DFT results

Nb7Ni6 (space group R-3m), Nb and Ni on each other's sites, charge: 0; DFT-r2SCAN; formation energy of a close antisite pair 0.46 eV
Ba4SiP4 (space group P-43n, #218), Ba–Si exchange defect, charge: 0; r2SCAN+rVV10 (remark: ends as another defect, in which an exchanged atom lies far from the site that it was given); formation energy of a close antisite pair 4.54 eV
Ga7ScN8 (space group Cm, #8), Ga–Sc exchange defect, charge: 0; DFT-r2SCAN; formation energy of a close antisite pair -0.37 eV
Cu2LaSr3O8 (space group Amm2, #38), La–Sr exchange defect, charge: 0; DFT-r2SCAN; formation energy of a close antisite pair -0.07 eV
Rh3ErB (space group Pm-3m, #221), B–Er exchange defect, charge: 0; DFT-r2SCAN (remark: ends as another defect, in which an exchanged atom lies far from the site that it was given); formation energy of a close antisite pair 5.36 eV
CuPt7 (space group Fm-3m, #225), Cu–Pt exchange defect, charge: 0; DFT-r2SCAN; formation energy of a close antisite pair 0.64 eV
strontium dialuminate (SrAl4O7) (space group C2/c, #15), Al–Sr exchange defect, charge: 0; DFT-r2SCAN (remark: ends as another defect, in which an exchanged atom lies far from the site that it was given); formation energy of a close antisite pair 4.86 eV
RhPdZnAl (space group P4mm), Al and Zn on each other's sites, charge: 0; DFT-r2SCAN; formation energy of a close antisite pair 0.14 eV
ZrCa2O4 (space group Pbam, #55), Ca–Zr exchange defect, charge: 0; DFT-r2SCAN; formation energy of a close antisite pair 1.19 eV
Au3BaGe (space group P4/nmm, #129), Au–Ge exchange defect, charge: 0; DFT-r2SCAN; formation energy of a close antisite pair 0.25 eV
zinc gallium oxide (ZnGa2O4) (space group Imma, #74), Ga–Zn exchange defect, charge: 0; DFT-r2SCAN; formation energy of a close antisite pair -0.19 eV
Sn3AuBa (space group I4mm, #107), Au–Sn exchange defect, charge: 0; DFT-r2SCAN; formation energy of a close antisite pair 0.43 eV
Al2Ba3Si2 (space group Immm, #71), Al–Si exchange defect, charge: 0; DFT-r2SCAN; formation energy of a close antisite pair 0.36 eV
Ni2ZnGe (space group Fm-3m), Ge and Zn on each other's sites, charge: 0; DFT-r2SCAN; formation energy of a close antisite pair 0.18 eV
Ca2Si5N8 (space group Cc, #9), Ca–Si exchange defect, charge: 0; DFT-r2SCAN (remark: ends as another defect, in which an exchanged atom lies far from the site that it was given); formation energy of a close antisite pair 2.86 eV
Sn2Ba3P4 (space group P2_1/c, #14), Ba–Sn exchange defect, charge: 0; r2SCAN+rVV10; formation energy of a close antisite pair 2.54 eV
cubic boron monoarsenide (space group F-43m, #216), As–B exchange defect, charge: 0; DFT-r2SCAN; formation energy of a close antisite pair 2.14 eV
Cd5TeS4 (space group I-4m2), Cd and Te on each other's sites, charge: 0; r2SCAN+rVV10 (remark: ends as another defect, in which an exchanged atom lies far from the site that it was given); formation energy of a close antisite pair 3.04 eV
stibivanite-2O (VSb2O5), antimony–vanadium anti-site defect pair, charge: 0; r2SCAN+U; formation energy of a close antisite pair 3.58 eV
MnTiGe (space group P-62m, #189), Mn–Ti exchange defect, charge: 0; DFT-r2SCAN; formation energy of a close antisite pair 1.32 eV
In2Ir (space group Fddd, #70), In–Ir exchange defect, charge: 0; DFT-r2SCAN; formation energy of a close antisite pair 1.48 eV
Ca2FeAlPO3 (space group P4/nmm), Al and Ca on each other's sites, charge: 0; DFT-r2SCAN; formation energy of a close antisite pair 4.27 eV
alpha-Sn2Co3, Co–Sn exchange defect, charge: 0; DFT-r2SCAN; formation energy of a close antisite pair 1.40 eV
AgMnLa2As2O2 (space group P-4m2, #115), Ag–Mn exchange defect, charge: 0; DFT-r2SCAN; formation energy of a close antisite pair -0.22 eV
IrFeCaSi2 (space group I-4m2, #119), Fe–Ir exchange defect, charge: 0; DFT-r2SCAN; formation energy of a close antisite pair 0.17 eV
NiSc3Si3 (space group C2/m, #12), Ni–Si exchange defect, charge: 0; DFT-r2SCAN; formation energy of a close antisite pair 1.72 eV
alpha-gallium(III) arsenate, As–Ga exchange defect, charge: 0; DFT-r2SCAN; formation energy of a close antisite pair 3.15 eV
LaRuSi (space group P4/nmm), Ru and Si on each other's sites, charge: 0; DFT-r2SCAN; formation energy of a close antisite pair 3.68 eV
B2 FeCo (space group Pm-3m), Co and Fe on each other's sites, charge: 0; DFT-r2SCAN; formation energy of a close antisite pair 0.73 eV
AlGaAsP (space group R3m, #160), Al–Ga exchange defect, charge: 0; DFT-r2SCAN; formation energy of a close antisite pair -0.06 eV
ZrSi2O6 (space group C2/c), Si and Zr on each other's sites, charge: 0; DFT-r2SCAN; formation energy of a close antisite pair 2.61 eV
L10 PdMn, Mn–Pd exchange defect, charge: 0; DFT-r2SCAN; formation energy of a close antisite pair 1.37 eV